Simulation summary

Calculations on Co replacing Al at the (101)[010] STGB in θ-CuAl2 (substituting for Al 1.4 Å from the boundary plane, one solute atom per 0.92 nm²) with r2SCAN meta-GGA (remark: not checked against measurements; a lower structure of the clean boundary exists; the solute relaxes over 1 Å off that site) yield an E_seg vs. substitutional solute in bulk CuAl2 (E_seg < 0: segregation favored) of -0.06 eV.